Relaxed structures from a DFT study of the reaction WF5* → WF4* + F* (further dissociation; following WF6 → WF5* + F*; the grafted W is bonded to four Al of the surface) on bare Al(111)

They can include metastable forms and reference structures, such as a clean host or a free molecule. Learned potentials proposed many of the starting structures, and made any amorphous part.

A slab (Al64F6W), relaxed in r2SCAN+rVV10 with the first 32 atoms held:
71
Lattice="11.281 0 0 -5.6405 9.7696 0 0 0 22.5" pbc="T T F"
Al 0 1.628 6
Al 2.82 1.628 6
Al 5.641 1.628 6
Al 8.461 1.628 6
Al -1.41 4.071 6
Al 1.41 4.071 6
Al 4.23 4.071 6
Al 7.051 4.071 6
Al -2.82 6.513 6
Al 0 6.513 6
Al 2.82 6.513 6
Al 5.641 6.513 6
Al -4.23 8.956 6
Al -1.41 8.956 6
Al 1.41 8.956 6
Al 4.23 8.956 6
Al 1.41 0.814 8.303
Al 4.23 0.814 8.303
Al 7.051 0.814 8.303
Al 9.871 0.814 8.303
Al 0 3.257 8.303
Al 2.82 3.257 8.303
Al 5.64 3.257 8.303
Al 8.461 3.257 8.303
Al -1.41 5.699 8.303
Al 1.41 5.699 8.303
Al 4.23 5.699 8.303
Al 7.051 5.699 8.303
Al -2.82 8.141 8.303
Al 0 8.141 8.303
Al 2.82 8.141 8.303
Al 5.641 8.141 8.303
Al 1.418 2.458 10.548
Al 9.842 2.459 10.529
Al 1.418 7.272 10.542
Al 2.838 9.749 10.515
Al 4.244 2.414 10.6
Al 7.047 2.439 10.562
Al 2.809 4.848 10.59
Al -2.827 4.905 10.578
Al 0.012 4.85 10.616
Al 5.657 4.874 10.59
Al -4.211 7.344 10.614
Al -1.417 7.324 10.589
Al 4.25 7.294 10.574
Al -5.603 9.735 10.575
Al -0.012 9.756 10.615
Al 2.82 0 10.674
Al -0.147 1.637 12.708
Al 1.528 8.852 12.748
Al 8.413 1.597 12.827
Al 4.278 4.097 12.849
Al 4.24 8.914 12.823
Al 5.717 1.613 12.935
Al 2.818 1.754 12.897
Al -1.503 4.121 12.853
Al 7.031 4.076 12.913
Al 2.828 6.435 12.883
Al 0.009 6.49 12.896
Al -2.841 6.575 12.935
Al 5.669 6.551 12.919
Al -1.373 8.902 12.958
Al 1.321 4.03 13.241
Al -4.258 9.105 13.274
F 5.052 0.35 14.165
F 3.136 1.781 14.799
W 1.114 1.76 14.95
F 1.305 3.788 15.098
F -4.316 9.489 15.088
F -0.679 1.829 15.539
F 1.523 1.686 16.816

A slab (Al64F6W), relaxed in r2SCAN+rVV10 with the first 32 atoms held:
71
Lattice="11.281 0 0 -5.6405 9.7696 0 0 0 22.5" pbc="T T F"
Al 0 1.628 6
Al 2.82 1.628 6
Al 5.641 1.628 6
Al 8.461 1.628 6
Al -1.41 4.071 6
Al 1.41 4.071 6
Al 4.23 4.071 6
Al 7.051 4.071 6
Al -2.82 6.513 6
Al 0 6.513 6
Al 2.82 6.513 6
Al 5.641 6.513 6
Al -4.23 8.956 6
Al -1.41 8.956 6
Al 1.41 8.956 6
Al 4.23 8.956 6
Al 1.41 0.814 8.303
Al 4.23 0.814 8.303
Al 7.051 0.814 8.303
Al 9.871 0.814 8.303
Al 0 3.257 8.303
Al 2.82 3.257 8.303
Al 5.64 3.257 8.303
Al 8.461 3.257 8.303
Al -1.41 5.699 8.303
Al 1.41 5.699 8.303
Al 4.23 5.699 8.303
Al 7.051 5.699 8.303
Al -2.82 8.141 8.303
Al 0 8.141 8.303
Al 2.82 8.141 8.303
Al 5.641 8.141 8.303
Al 9.84 2.456 10.535
Al 0.009 4.855 10.545
Al 1.41 7.322 10.545
Al 8.462 0.008 10.558
Al 4.208 2.42 10.639
Al 7.035 2.446 10.56
Al -2.818 4.9 10.557
Al 2.815 4.883 10.566
Al 5.658 4.904 10.553
Al -1.412 7.338 10.575
Al 4.253 7.339 10.574
Al -4.217 7.354 10.602
Al -5.612 9.76 10.608
Al 2.829 0.02 10.672
Al 5.604 0.011 10.656
Al 1.448 2.441 10.663
Al -0.223 1.609 12.77
Al -1.447 4.07 12.831
Al 4.301 4.154 12.785
Al 0.071 6.401 12.797
Al -2.831 6.455 12.848
Al 1.47 8.922 12.806
Al 8.366 1.616 12.864
Al 7.056 4.078 12.866
Al 2.845 6.505 12.864
Al 5.689 6.568 12.891
Al 4.24 8.919 12.89
Al 5.611 1.681 12.986
Al 1.431 4.088 13.005
Al -1.297 8.715 13.079
Al -4.08 9.069 13.11
F 4.826 1.238 14.48
Al 1.535 1.674 14.573
F 1.694 3.449 14.774
F -0.904 8.5 14.989
W -2.526 9.629 15.35
F 1.308 0.929 16.126
F -3.408 8.188 16.134
F 3.755 1.017 16.671

A slab (Al64F6W, net moment 1.3 μB), relaxed in r2SCAN+rVV10 with the first 32 atoms held:
71
Lattice="11.281 0 0 -5.6405 9.7696 0 0 0 22.5" pbc="T T F"
Al 0 1.628 6
Al 2.82 1.628 6
Al 5.641 1.628 6
Al 8.461 1.628 6
Al -1.41 4.071 6
Al 1.41 4.071 6
Al 4.23 4.071 6
Al 7.051 4.071 6
Al -2.82 6.513 6
Al 0 6.513 6
Al 2.82 6.513 6
Al 5.641 6.513 6
Al -4.23 8.956 6
Al -1.41 8.956 6
Al 1.41 8.956 6
Al 4.23 8.956 6
Al 1.41 0.814 8.303
Al 4.23 0.814 8.303
Al 7.051 0.814 8.303
Al 9.871 0.814 8.303
Al 0 3.257 8.303
Al 2.82 3.257 8.303
Al 5.64 3.257 8.303
Al 8.461 3.257 8.303
Al -1.41 5.699 8.303
Al 1.41 5.699 8.303
Al 4.23 5.699 8.303
Al 7.051 5.699 8.303
Al -2.82 8.141 8.303
Al 0 8.141 8.303
Al 2.82 8.141 8.303
Al 5.641 8.141 8.303
Al 9.838 2.455 10.538
Al 0.012 4.849 10.544
Al 5.661 4.91 10.549
Al 8.46 0.01 10.567
Al 4.202 2.425 10.627
Al 7.031 2.443 10.561
Al -2.82 4.893 10.554
Al 2.816 4.885 10.563
Al -1.407 7.326 10.571
Al 1.414 7.322 10.55
Al 4.256 7.346 10.583
Al -4.214 7.357 10.597
Al -5.614 9.768 10.616
Al 2.835 0.019 10.687
Al 5.597 0 10.651
Al 1.444 2.434 10.686
Al -0.254 1.607 12.794
Al -1.453 4.061 12.836
Al 4.306 4.17 12.773
Al -2.837 6.44 12.844
Al 0.077 6.377 12.798
Al 1.449 8.92 12.815
Al 8.337 1.613 12.878
Al 7.046 4.071 12.868
Al 2.847 6.507 12.875
Al 5.696 6.584 12.897
Al 4.23 8.924 12.911
Al 5.578 1.676 12.957
Al 1.447 4.064 13.003
Al -1.317 8.673 13.095
Al -4.063 9.088 13.082
F 4.623 1.245 14.373
Al 1.382 1.645 14.677
F 1.74 3.395 14.765
F -0.967 8.534 14.961
W -2.555 9.684 15.462
F -3.476 8.256 16.217
F 1.355 1.017 16.297
F 3.882 1.038 16.73

A slab (Al64F6W), relaxed in r2SCAN+rVV10 with the first 32 atoms held:
71
Lattice="11.281 0 0 -5.6405 9.7696 0 0 0 22.5" pbc="T T F"
Al 0 1.628 6
Al 2.82 1.628 6
Al 5.64 1.628 6
Al 8.461 1.628 6
Al -1.41 4.071 6
Al 1.41 4.071 6
Al 4.23 4.071 6
Al 7.051 4.071 6
Al -2.82 6.513 6
Al 0 6.513 6
Al 2.82 6.513 6
Al 5.64 6.513 6
Al -4.23 8.956 6
Al -1.41 8.956 6
Al 1.41 8.956 6
Al 4.23 8.956 6
Al 1.41 0.814 8.303
Al 4.23 0.814 8.303
Al 7.051 0.814 8.303
Al 9.871 0.814 8.303
Al 0 3.257 8.303
Al 2.82 3.257 8.303
Al 5.64 3.257 8.303
Al 8.461 3.257 8.303
Al -1.41 5.699 8.303
Al 1.41 5.699 8.303
Al 4.23 5.699 8.303
Al 7.051 5.699 8.303
Al -2.82 8.141 8.303
Al 0 8.141 8.303
Al 2.82 8.141 8.303
Al 5.64 8.141 8.303
Al 2.803 4.935 10.538
Al 5.657 4.935 10.538
Al -1.41 7.256 10.494
Al 2.792 0.028 10.6
Al 5.669 0.028 10.599
Al 1.404 2.439 10.561
Al 7.056 2.439 10.561
Al 9.871 2.414 10.569
Al 4.23 2.451 10.606
Al 0.005 4.886 10.573
Al 8.456 4.886 10.573
Al 4.23 7.373 10.6
Al -5.63 9.76 10.625
Al 2.809 9.76 10.625
Al -4.181 7.382 10.657
Al 1.36 7.382 10.657
Al -1.41 8.793 12.594
Al -1.41 3.967 12.81
Al 1.452 4.031 12.842
Al 7.009 4.031 12.842
Al 4.23 4.22 12.757
Al 0.025 1.598 12.918
Al 8.435 1.598 12.918
Al 2.799 1.674 12.903
Al 5.662 1.674 12.903
Al 2.802 6.569 12.877
Al 5.659 6.569 12.877
Al -2.835 6.359 13.04
Al 0.015 6.359 13.04
Al 4.23 8.968 12.964
Al -4.171 8.977 13.275
Al 1.351 8.977 13.275
F 4.23 1.618 14.101
F -2.668 6.382 14.917
F -0.152 6.382 14.918
W -1.41 7.996 14.888
F -3.512 8.726 14.934
F 0.692 8.725 14.935
F -1.41 9.52 15.948

A slab (Al64F6W), relaxed in r2SCAN+rVV10 with the first 32 atoms held:
71
Lattice="11.281 0 0 -5.6405 9.7696 0 0 0 22.5" pbc="T T F"
Al 0 1.628 6
Al 2.82 1.628 6
Al 5.641 1.628 6
Al 8.461 1.628 6
Al -1.41 4.071 6
Al 1.41 4.071 6
Al 4.23 4.071 6
Al 7.051 4.071 6
Al -2.82 6.513 6
Al 0 6.513 6
Al 2.82 6.513 6
Al 5.641 6.513 6
Al -4.23 8.956 6
Al -1.41 8.956 6
Al 1.41 8.956 6
Al 4.23 8.956 6
Al 1.41 0.814 8.303
Al 4.23 0.814 8.303
Al 7.051 0.814 8.303
Al 9.871 0.814 8.303
Al 0 3.257 8.303
Al 2.82 3.257 8.303
Al 5.64 3.257 8.303
Al 8.461 3.257 8.303
Al -1.41 5.699 8.303
Al 1.41 5.699 8.303
Al 4.23 5.699 8.303
Al 7.051 5.699 8.303
Al -2.82 8.141 8.303
Al 0 8.141 8.303
Al 2.82 8.141 8.303
Al 5.641 8.141 8.303
Al 1.364 2.476 10.519
Al 1.444 7.317 10.525
Al 0.042 0.034 10.614
Al 5.652 0.002 10.617
Al 8.52 0.005 10.551
Al -1.387 2.438 10.596
Al 7.064 2.444 10.573
Al 4.268 2.455 10.613
Al 2.84 4.846 10.627
Al 0.003 4.895 10.573
Al 5.632 4.875 10.61
Al 8.455 4.892 10.571
Al -4.225 7.32 10.591
Al -1.421 7.343 10.554
Al 4.271 7.319 10.587
Al -2.788 9.754 10.564
Al 2.688 1.652 12.646
Al -1.499 4.097 12.827
Al 2.885 6.519 12.843
Al -0.022 6.629 12.807
Al 1.555 8.913 12.772
Al 5.717 1.606 12.925
Al 8.485 1.615 12.888
Al 6.996 4.039 12.918
Al -2.827 6.51 12.903
Al 5.641 6.459 12.926
Al -4.207 8.9 12.872
Al -1.414 8.939 12.944
Al 4.322 8.985 12.907
Al 1.278 4.25 12.988
Al 0.003 1.703 13.264
Al 4.131 3.948 13.264
F 4.906 0.437 14.143
F 1.153 4.452 14.885
W 2.077 2.633 14.96
F 0.173 1.886 15.114
F 3.842 3.682 15.078
F 2.675 0.936 15.512
F 2.038 3.03 16.827

A slab (Al64F6W), relaxed in r2SCAN+rVV10 with the first 32 atoms held:
71
Lattice="11.281 0 0 -5.6405 9.7696 0 0 0 22.5" pbc="T T F"
Al 0 1.628 6
Al 2.82 1.628 6
Al 5.641 1.628 6
Al 8.461 1.628 6
Al -1.41 4.071 6
Al 1.41 4.071 6
Al 4.23 4.071 6
Al 7.051 4.071 6
Al -2.82 6.513 6
Al 0 6.513 6
Al 2.82 6.513 6
Al 5.641 6.513 6
Al -4.23 8.956 6
Al -1.41 8.956 6
Al 1.41 8.956 6
Al 4.23 8.956 6
Al 1.41 0.814 8.303
Al 4.23 0.814 8.303
Al 7.051 0.814 8.303
Al 9.871 0.814 8.303
Al 0 3.257 8.303
Al 2.82 3.257 8.303
Al 5.64 3.257 8.303
Al 8.461 3.257 8.303
Al -1.41 5.699 8.303
Al 1.41 5.699 8.303
Al 4.23 5.699 8.303
Al 7.051 5.699 8.303
Al -2.82 8.141 8.303
Al 0 8.141 8.303
Al 2.82 8.141 8.303
Al 5.641 8.141 8.303
Al 7.025 2.452 10.537
Al 1.443 7.315 10.542
Al 2.861 0.003 10.579
Al 5.646 0.007 10.616
Al 8.521 0.002 10.553
Al -1.391 2.428 10.58
Al 1.358 2.46 10.562
Al -0.007 4.891 10.565
Al 2.86 4.867 10.598
Al 5.626 4.864 10.602
Al 8.462 4.877 10.587
Al -4.2 7.308 10.569
Al -1.395 7.316 10.571
Al 4.27 7.331 10.568
Al 0.025 0.044 10.662
Al 4.215 2.45 10.655
Al 2.542 1.657 12.794
Al 8.361 1.694 12.775
Al 1.331 4.165 12.815
Al -4.119 8.857 12.811
Al 1.559 8.918 12.774
Al 5.64 1.64 12.901
Al -1.457 4.029 12.889
Al 7.007 4.077 12.89
Al -2.782 6.466 12.907
Al 2.884 6.524 12.851
Al 5.662 6.491 12.898
Al 0.032 6.561 12.869
Al -1.361 8.9 12.93
Al 4.335 8.953 12.958
Al 4.164 4.017 13.188
Al -0.023 1.825 13.75
F 4.827 0.461 14.121
F 10.441 0.274 14.401
W 2.181 3.035 15.049
F 4.046 3.88 15.047
F 0.32 2.256 15.491
F 2.885 1.438 15.748
F 1.524 4.684 15.683

A slab (Al64F6W), relaxed in r2SCAN+rVV10 with the first 32 atoms held:
71
Lattice="11.281 0 0 -5.6405 9.7696 0 0 0 22.5" pbc="T T F"
Al 0 1.628 6
Al 2.82 1.628 6
Al 5.641 1.628 6
Al 8.461 1.628 6
Al -1.41 4.071 6
Al 1.41 4.071 6
Al 4.23 4.071 6
Al 7.051 4.071 6
Al -2.82 6.513 6
Al 0 6.513 6
Al 2.82 6.513 6
Al 5.641 6.513 6
Al -4.23 8.956 6
Al -1.41 8.956 6
Al 1.41 8.956 6
Al 4.23 8.956 6
Al 1.41 0.814 8.303
Al 4.23 0.814 8.303
Al 7.051 0.814 8.303
Al 9.871 0.814 8.303
Al 0 3.257 8.303
Al 2.82 3.257 8.303
Al 5.64 3.257 8.303
Al 8.461 3.257 8.303
Al -1.41 5.699 8.303
Al 1.41 5.699 8.303
Al 4.23 5.699 8.303
Al 7.051 5.699 8.303
Al -2.82 8.141 8.303
Al 0 8.141 8.303
Al 2.82 8.141 8.303
Al 5.641 8.141 8.303
Al 1.348 2.441 10.535
Al -0.034 4.903 10.534
Al 1.439 7.322 10.532
Al -1.386 7.351 10.537
Al 0.022 0.025 10.621
Al 5.65 0.015 10.626
Al 8.503 0.007 10.558
Al -1.399 2.437 10.618
Al 4.233 2.444 10.618
Al 7.051 2.451 10.582
Al 2.85 4.852 10.58
Al 8.427 4.885 10.583
Al 4.269 7.32 10.582
Al 7.045 7.307 10.602
Al -2.792 9.748 10.563
Al 5.631 4.869 10.718
Al 2.638 1.598 12.692
Al 1.281 4.145 12.743
Al 2.877 6.482 12.845
Al -2.669 6.607 12.79
Al 0.064 6.586 12.84
Al 1.558 8.912 12.781
Al 5.687 1.644 12.946
Al 8.47 1.63 12.917
Al -1.509 4.118 12.861
Al -4.205 8.883 12.889
Al -1.349 8.975 12.938
Al 4.31 8.967 12.922
Al 6.993 4.024 13.014
Al 5.611 6.485 13.004
Al 4.016 3.919 13.184
Al -0.028 1.689 13.313
F 4.917 0.459 14.185
F 6.403 5.32 14.272
W 2.002 2.832 14.922
F 3.826 3.794 15.038
F 0.196 1.866 15.156
F 2.804 1.284 15.627
F 1.202 4.42 15.566

A slab (Al64F6W), relaxed in r2SCAN+rVV10 with the first 32 atoms held:
71
Lattice="11.281 0 0 -5.6405 9.7696 0 0 0 22.5" pbc="T T F"
Al 0 1.628 6
Al 2.82 1.628 6
Al 5.641 1.628 6
Al 8.461 1.628 6
Al -1.41 4.071 6
Al 1.41 4.071 6
Al 4.23 4.071 6
Al 7.051 4.071 6
Al -2.82 6.513 6
Al 0 6.513 6
Al 2.82 6.513 6
Al 5.641 6.513 6
Al -4.23 8.956 6
Al -1.41 8.956 6
Al 1.41 8.956 6
Al 4.23 8.956 6
Al 1.41 0.814 8.303
Al 4.23 0.814 8.303
Al 7.051 0.814 8.303
Al 9.871 0.814 8.303
Al 0 3.257 8.303
Al 2.82 3.257 8.303
Al 5.64 3.257 8.303
Al 8.461 3.257 8.303
Al -1.41 5.699 8.303
Al 1.41 5.699 8.303
Al 4.23 5.699 8.303
Al 7.051 5.699 8.303
Al -2.82 8.141 8.303
Al 0 8.141 8.303
Al 2.82 8.141 8.303
Al 5.641 8.141 8.303
Al 1.364 2.452 10.544
Al -0.018 4.885 10.549
Al -4.192 7.348 10.547
Al 1.432 7.311 10.526
Al 0.02 0.036 10.595
Al 5.636 0.006 10.628
Al 8.484 0.003 10.556
Al 9.87 2.437 10.601
Al 4.249 2.462 10.623
Al 7.035 2.45 10.608
Al 5.625 4.876 10.61
Al 8.443 4.888 10.591
Al -1.4 7.332 10.573
Al 4.253 7.307 10.593
Al -2.781 9.766 10.559
Al 2.876 4.856 10.673
Al 2.697 1.65 12.699
Al 1.294 4.085 12.801
Al 5.813 6.575 12.785
Al 1.531 8.893 12.782
Al -4.156 8.954 12.84
Al 8.425 1.615 12.899
Al -1.511 4.085 12.862
Al -2.745 6.528 12.899
Al 0.029 6.532 12.864
Al 2.819 6.514 12.901
Al 4.298 8.959 12.863
Al 5.651 1.615 12.975
Al 6.93 4.071 12.959
Al -1.36 8.922 12.96
Al -0.044 1.653 13.204
Al 4.072 3.904 13.616
F 4.898 0.408 14.218
F 3.648 5.63 14.284
W 1.936 2.601 14.993
F 0.075 1.758 15.069
F 3.818 3.372 15.355
F 2.584 0.974 15.671
F 1.261 4.239 15.651

A slab (Al64F6W), relaxed in r2SCAN+rVV10 with the first 32 atoms held:
71
Lattice="11.281 0 0 -5.6405 9.7696 0 0 0 22.5" pbc="T T F"
Al 0 1.628 6
Al 2.82 1.628 6
Al 5.64 1.628 6
Al 8.461 1.628 6
Al -1.41 4.071 6
Al 1.41 4.071 6
Al 4.23 4.071 6
Al 7.051 4.071 6
Al -2.82 6.513 6
Al 0 6.513 6
Al 2.82 6.513 6
Al 5.64 6.513 6
Al -4.23 8.956 6
Al -1.41 8.956 6
Al 1.41 8.956 6
Al 4.23 8.956 6
Al 1.41 0.814 8.303
Al 4.23 0.814 8.303
Al 7.051 0.814 8.303
Al 9.871 0.814 8.303
Al 0 3.257 8.303
Al 2.82 3.257 8.303
Al 5.64 3.257 8.303
Al 8.461 3.257 8.303
Al -1.41 5.699 8.303
Al 1.41 5.699 8.303
Al 4.23 5.699 8.303
Al 7.051 5.699 8.303
Al -2.82 8.141 8.303
Al 0 8.141 8.303
Al 2.82 8.141 8.303
Al 5.64 8.141 8.303
Al -1.397 7.285 10.516
Al 5.62 0.018 10.578
Al 8.452 0.012 10.587
Al 1.443 2.427 10.567
Al 7.031 2.435 10.561
Al 9.854 2.44 10.555
Al 0.012 4.868 10.556
Al 2.843 4.914 10.596
Al 5.637 4.895 10.565
Al 8.465 4.871 10.565
Al -4.218 7.335 10.578
Al 1.431 7.311 10.6
Al 4.22 7.343 10.599
Al -5.614 9.759 10.599
Al 2.815 0.032 10.68
Al 4.192 2.46 10.672
Al -1.366 8.721 12.731
Al -0.046 1.647 12.806
Al -1.439 4.038 12.846
Al 1.404 4.004 12.832
Al 7.059 4.043 12.849
Al 0.01 6.425 12.838
Al 5.679 6.567 12.848
Al 5.566 1.623 12.919
Al 8.408 1.628 12.894
Al -2.833 6.433 12.878
Al 1.39 8.969 12.882
Al 4.241 8.991 12.891
Al 4.298 4.17 13.021
Al -4.168 8.94 13.044
Al 2.818 6.539 13.127
Al 2.394 1.717 14.103
F 4.186 1.417 14.246
F 1.99 0.032 14.669
F 4.389 4.135 14.971
W 2.39 4.489 15.039
F 2.848 6.465 15.018
F 2.29 2.517 15.697
F 0.795 4.812 15.96
